Simulation summary

According to LDA, In$_{2}$Ga$_{2}$MgCdO$_{8}$ [Cm] has a mixing energy relative to InGaCdO$_{4}$ and InGaMgO$_{4}$ in the R3m structure of 5.762 meV atom⁻¹.